Formula, Space group, Method, Remark, Magnetic moment [Bohr magnetons per atom]
Mo2Nb2O11, #44, r²SCAN+rVV10, -, 0.00
LaAgOS, #129, r2SCAN meta-GGA, -, 0.00
Zn2Cd2KP3, #166, r2SCAN meta-GGA, -, 0.00
Mo2SrN3, #187, r2SCAN meta-GGA, -, 0.00
Al6Zr2H, #123, r2SCAN meta-GGA, -, 0.00
Tb2NiIr, Pmc21, r2SCAN meta-GGA, 4f moments left out, 0.00
BaI2·H2O, #62, r2SCAN meta-GGA, -, 0.00
Al8U3Th, #160, r2SCAN meta-GGA, -, 0.32
Y2Ca3O6, #5, r2SCAN meta-GGA, -, 0.00
La2LuO4I, P4/mmm, r²SCAN+rVV10, -, 0.00
Y4SrS5, #139, r2SCAN meta-GGA, -, 0.00
zincblende BeS, #216, HSE06 hybrid DFT, -, 0.00
B19 PtTi, -, r²SCAN+rVV10, -, 0.00
SnThSe3, #62, r²SCAN+rVV10, -, 0.00
Al3Cu2Ge, #160, r2SCAN meta-GGA, -, 0.00
Pt2AcSi, #63, r2SCAN meta-GGA, -, 0.00